formula	method	remark	log10 of the desorption rate constant in s⁻¹ (200 °C)	log10 of the desorption rate constant in s⁻¹ (300 °C)	log10 of the desorption rate constant in s⁻¹ (400 °C)
CH3Cl/Co(0001) adsorption system	detailed balance with unit sticking on optB88-vdW//rev-vdW-DF2	the same calculation in rev-vdW-DF2 missed its lab check on binding energies	10.1	10.9	11.4